Simulation summary

hydroxylated bixbyite In₂O₃(111) substrate with 3.4 × 10¹⁴ bridging OH groups/cm², C atom (in C2H5S; bonded to 2 H, C and S) of reacted EtSH (split into C2H5S (on In) and H (on O)), surface concentration Γ = 0.56 nm⁻²
functional: r²SCAN ΔSCF on r²SCAN+rVV10 geometries
remark: not checked against measurements; other products may be lower
core-level C 1s binding-energy shift (relative to C bonded to 2 H, C and S in gaseous EtSH): -1.98 eV
initial-state part of the C 1s shift (relative to C bonded to 2 H, C and S in gaseous EtSH): -0.41 eV
final-state (screening) part of the C 1s shift (relative to C bonded to 2 H, C and S in gaseous EtSH): -1.57 eV

InAl7N8 [Cm], H on N's site, an ordered alloy, on the 4b site with 3 Al + 1 In neighbours at a mean 1.92 Å, with the pure elements as reservoirs
functional: HSE06
remark: not checked against measurements
E_form (EF at midgap): 3.80 eV
favoured charge state with the Fermi energy at the middle of the band gap: 2 e
defect formation energy at the valence band maximum (q = +2): -0.75 eV
defect formation energy at the valence band maximum (q = 0): 4.21 eV